Simulation summary

- La4CrIn [F-43m]: DFT-PBE mean atomic volume 31 Å³ per atom
- CsRb2Mn2F9 [P63/mmc]: PBE+U mean atomic volume 18 Å³ per atom